Computed values

r2SCAN gives the fcc Cu Σ13(510)[001] STGB (remark: not checked against measurements) a work of separation, W_sep of 2.78 J m-2.
PBEsol predicts that the bcc W(110)/W(110) interface with 3.5 × 10¹⁴ B atoms/cm² between the two sides (listed from the bottom up, close-packed rows parallel) (remark: the same calculation in r2SCAN missed its lab check; an idealized interface) has a W_sep,min of 6.52 J m-2.
RPBE predicts that the (32-51) twin boundary in A3 Ru (remark: not checked against measurements) has a work of separation, W_sep of 4.36 J m-2.
r2SCAN gives the Σ49 (9-14)[11-2] symmetric tilt grain boundary in fcc Al (remark: not checked against measurements) a work of separation, W_sep of 1.60 J m-2.